Compound & Symmetry & Case & Functional & Remark & Result \\
\hline
CdPdPtGe₂ & I4̄m2, No. 119 & - & MACE-MPA-0 (machine-learned potential) & doubtful: it relaxed to a cell whose proportions differ from the given one's by over 8%; without LO-TO splitting & ω$_{max}$(Γ) 239 1/cm \\
Zr$_{2}$SnS$_{6}$ & P$\bar{3}$m1 & -3.6% (0001) biaxial strain & DFT (r2SCAN) & - & calculated bandgap energy 0.9 eV \\
Ti$_{4}$V$_{2}$Ge$_{5}$ & Ibam & - & DFT-PBEsol & - & volume 15 Å^3/atom \\
Ag5SnSb & P4/mmm & - & DFT (r2SCAN) & - & volume 21 Å^3/atom \\
Lu$_{3}$S$_{4}$ & C2/m & - & MGGAC & - & calculated bandgap energy 0.0 eV \\
PbMnZnF6 & P312 & - & DFT-PBEsol & - & total magnetic moment per atom 0.6 μ_B/atom \\
Hf$_{2}$Mo$_{2}$TiO$_{10}$ & R3m & - & DFT (r2SCAN) & - & calculated bandgap energy 0.9 eV \\
FeAs3O7 & C2221 & - & AM05 & not the ground state & volume 11 Å^3/atom \\
MnFe$_{8}$Ni$_{3}$ & Pmmm & at 2.5 GPa & HSE03 & - & average DOS within approximately ±0.4 eV of the Fermi level 0.334 states/eV per atom; spin polarisation in the vicinity of the Fermi level -25.14 %; maximum site-projected spin moment 3.907 μB \\
Hf4IrRh3As4 & P-43m & - & vdW-DF-cx & - & harmonic average of the effective mass of holes over crystal directions 0.202 mₑ \\
Ga$_{2}$AlB$_{2}$P$_{5}$ & R3m & R3m ordered phase, 29% dissimilar pairs & DFT-PBEsol & - & heat of formation -0.2 eV/atom \\
Nb8Fe & Fmmm & at 8 GPa & MACE-MPA-0 (machine-learned potential) & - & volume 17 Å^3/atom \\
Ir$_{2}$Rh$_{3}$Pt$_{2}$ & C2/m & - & DFT (r2SCAN) & - & volume 14 Å^3/atom \\
CoNi$_{2}$In$_{3}$ & P$\bar{3}$m1 & - & rVV10 & - & total magnetic moment per atom 0.2 μ_B/atom \\
Y$_{2}$CoNi$_{4}$Si$_{3}$ & P$\bar{4}$m2 & ε_[100] = +2%, uniaxial & DFT (r2SCAN) & - & total magnetic moment per atom 0.2 μ_B/atom \\
CuNi$_{3}$Au$_{3}$In$_{3}$ & P3m1 & - & vdW-DF-C09 & - & calculated bandgap energy 0.0 eV \\